Computed values

* Y3Ir2CuAl3 (space group P-62m, no. 189): r2SCAN meta-GGA modulus of elasticity in shear 47.3 GPa, tensile modulus 125 GPa, Poisson coefficient 0.32, density ρ 7.79 g cm⁻³, incompressibility K 115 GPa, A^U 0.41
* Hf2Cu2In (space group P4/mbm, no. 127): r2SCAN meta-GGA modulus of elasticity in shear 54.0 GPa, tensile modulus 143 GPa, Poisson coefficient 0.32, density ρ 11.4 g cm⁻³, incompressibility K 133 GPa, A^U 5.0
* BaCaAuN (space group Cmcm, no. 63): r2SCAN meta-GGA modulus of elasticity in shear 25.9 GPa, tensile modulus 66.1 GPa, Poisson coefficient 0.27, density ρ 6.80 g cm⁻³, incompressibility K 46.2 GPa, A^U 0.67
* Nd2WO6 (neodymium oxytungstate) (space group P212121, no. 19): r2SCAN meta-GGA modulus of elasticity in shear 56.6 GPa, tensile modulus 149 GPa, Poisson coefficient 0.31, density ρ 7.36 g cm⁻³, incompressibility K 133 GPa, A^U 0.05; vs measured: Nd2WO6 (monoclinic, scheelite-related, C2/c): density 7.55 g/cm³ (single crystal, X-ray density, X-ray diffraction)
* RuCu4Zn5 (space group Pmmm): r2SCAN meta-GGA modulus of elasticity in shear 42.7 GPa, tensile modulus 117 GPa, Poisson coefficient 0.37, density ρ 8.96 g cm⁻³, incompressibility K 145 GPa, A^U 15
* Y3MoC3 (space group Cmcm, no. 63): r2SCAN meta-GGA modulus of elasticity in shear 67.4 GPa, tensile modulus 171 GPa, Poisson coefficient 0.27, density ρ 5.50 g cm⁻³, incompressibility K 121 GPa, A^U 0.31
* SrPt3Ag2 (space group P6/mmm, no. 191): r2SCAN meta-GGA modulus of elasticity in shear 56.2 GPa, tensile modulus 148 GPa, Poisson coefficient 0.31, density ρ 12.6 g cm⁻³, incompressibility K 131 GPa, A^U 0.25
* LaMgPtAl (space group C2/m, no. 12): r2SCAN meta-GGA modulus of elasticity in shear 29.5 GPa, tensile modulus 77.4 GPa, Poisson coefficient 0.31, density ρ 7.15 g cm⁻³, incompressibility K 66.3 GPa, A^U 1.2